Calculated properties

Neutral antisite palladium on the lanthanum sublattice in trigonal InPdLa [P31m] (27-atom host supercell, chemical potentials taken from the elemental phases) was studied in r²SCAN+SOC (remark: doubtful: it includes the strain energy of another functional's geometry), where its formation energy equals 2.24 eV.
Within r²SCAN+rVV10, monoclinic PtZrHfSe6 [Cm] is found to have a formation energy of -1.14 eV/atom.
the (010) orthorhombic AlGa2Sr surface [Pnma] (film 10.4 angstroms in thickness) was studied in HISS (remark: doubtful: it includes the strain energy of another functional's geometry), where its surface energy equals 1.00 J/m2.
Within HSE06, the (10-11) surface of Ca3Sn [P63/m] (12.4 Å film) (remark: doubtful: it includes the strain energy of another functional's geometry) is found to have a surface energy of 0.77 J/m2.
Within PET-OMat-S (machine-learned potential), Cd substituting for Pd in Y4Pd2Ag [R-3m] (1 in 8) is found to have a substitution energy of 1.31 eV.
Within r2SCAN, rhombohedral Ga3InP3As [R3m] is found to have a lattice constant a of 3.963 Å and a lattice constant c of 39.14 Å.
Within rev-vdW-DF2, La2Ir4RhGe3 [P-4m2] is found to have a density of states within about 0.4 eV of the Fermi level of 0.591 states/eV per atom.
Within HSE12s, the (010) α-PbO2 surface (film 5.9 angstroms in thickness) (remark: doubtful: it includes the strain energy of another functional's geometry) is found to have a surface energy of 1.02 J/m2.